Simulation summary

monoclinic Lu8Hf3Se18 [C2, monoclinic] by r2SCAN+D4 -> theoretical band-gap energy 1.63 eV
hexagonal Rh3Ir [P63/mmc, hexagonal] by r2SCAN -> theoretical band-gap energy 0.00 eV
GeSiS4 [I-4] by HSE06 -> theoretical band-gap energy 3.64 eV
orthorhombic CdBeS2 [Pna21, orthorhombic] by G0W0 with spin-orbit coupling -> theoretical band-gap energy 4.06 eV
PdGa5Al3O14 [Cm] by r2SCAN -> theoretical band-gap energy 1.85 eV
NbMnFe2Sn8 [P422] by HSE06 -> theoretical band-gap energy 0.00 eV
orthorhombic Bi2TiWO8 [P2221, orthorhombic] by r2SCAN -> theoretical band-gap energy 2.82 eV
monoclinic LuY3Ti4O14 [C2/c, monoclinic] by HSE06 -> theoretical band-gap energy 4.47 eV
orthorhombic CaZn3O4 [Pmn21, orthorhombic] by HSE06 -> theoretical band-gap energy 3.21 eV
triclinic W7Sb16O48Te [P1, triclinic] by r2SCANh -> theoretical band-gap energy 2.48 eV
cubic YIn3O6 [Ia-3, cubic] by HSE06 -> theoretical band-gap energy 3.25 eV
cubic AcS [Fm-3m, cubic], no spin by r2SCAN -> theoretical band-gap energy 0.00 eV
tetragonal Ra2Ba2O(O2)3 [P4/mmm, tetragonal] by HSE06 -> theoretical band-gap energy 2.87 eV
GdYBi22Cu8O48 [C2] by r2SCAN+U -> theoretical band-gap energy 0.76 eV
rhombohedral Ge3P2Se3 [R3m, rhombohedral] by HSE06 -> theoretical band-gap energy 0.78 eV
tetragonal TaNi5Te2 [I4/mmm, tetragonal] by r2SCAN -> theoretical band-gap energy 0.00 eV
hexagonal SrZnOTe [P63mc, hexagonal] by HSEsol -> theoretical band-gap energy 2.85 eV
hexagonal Sc6Ta3C8Br [P63/mmc, hexagonal] by r2SCAN -> theoretical band-gap energy 0.00 eV
rhombohedral Sr4Al2Sb2Se3 [R-3m, rhombohedral] by HSE06 -> theoretical band-gap energy 1.12 eV
tetragonal lithium amide (LiNH2) [P-421m, tetragonal] by GW (G0W0@r2SCAN) -> theoretical band-gap energy 6.57 eV
rhombohedral Cs6Rb8Si4Te3F24 [R-3m, rhombohedral] by HSE06 -> theoretical band-gap energy 2.94 eV
triclinic La2HfSi2O8F2 [P-1, triclinic] by PBE0 -> theoretical band-gap energy 7.58 eV
tetragonal Pt2ZnGa [P4/mmm, tetragonal] by r2SCAN -> theoretical band-gap energy 0.00 eV
orthorhombic Si2(CN2)N2 [Aea2, orthorhombic] by DD-r2SCANH -> theoretical band-gap energy 7.23 eV
Ca11Pb2Ge17O48 [P1] by HSE06 -> theoretical band-gap energy 3.53 eV
monoclinic HZO (HfZrO4) [P21/c, monoclinic] by HSE06 -> theoretical band-gap energy 5.59 eV
triclinic Tl2WO6 [P-1, triclinic] by HSE06 -> theoretical band-gap energy 2.30 eV
tetragonal ZnIn4As4Te [I-4, tetragonal] by r2SCAN -> theoretical band-gap energy 0.34 eV
tetragonal AgZnSn2As4 [I-4, tetragonal] by r2SCAN -> theoretical band-gap energy 0.00 eV
orthorhombic barium ruthenate (BaRuO3) [Pmn21, orthorhombic] by r2SCANh -> theoretical band-gap energy 1.33 eV
triclinic BiTcO5 [P-1, triclinic] by HSE06 -> theoretical band-gap energy 2.58 eV
orthorhombic Sn2NF [Pccm, orthorhombic] by HSE06 -> theoretical band-gap energy 0.00 eV